Simulation summary

r²SCAN+rVV10 gives molybdenum trioxide (MoO3) [Cmcm, no. 63] an average electron effective mass of 0.28 m0. r²SCAN+rVV10 gives C8H8N2 [P2_12_12_1, no. 19] an average electron effective mass of 2.10 m0. r²SCAN+rVV10 predicts that C6H18CaN2O7 [C2/c, no. 15] has an average electron effective mass of 5.40 m0. r²SCAN+rVV10 gives C24H40O6 [P-1, no. 2] an average electron effective mass of 6.60 m0. r²SCAN+rVV10 gives LaTl5S4 [C2/m, no. 12] an average electron effective mass of 0.37 m0. r²SCAN+rVV10 gives KNa2HfCl8 [P2/m] an average electron effective mass of 0.36 m0. DFT-r2SCAN gives La3SbO7 [Cmcm, no. 63] an average electron effective mass of 0.71 m0. DFT-r2SCAN gives Sm2PuN4 [Pbam] an average electron effective mass of 2.40 m0. When Zn2SnO4 (Fd-3m) is measured, the electron mass is 0.23 m_e. DFT-r2SCAN gives inverse spinel zinc orthostannate [Imma, no. 74] an average electron effective mass of 0.25 m0. r²SCAN+U gives LaAgMgFeO6 [Pc] an average electron effective mass of 1.80 m0. r²SCAN+rVV10 gives Au2BaS2 [I4_1/amd, no. 141] an average electron effective mass of 0.42 m0. DFT-r2SCAN gives IrP3O9 [P-1, no. 2] an average electron effective mass of 3.20 m0.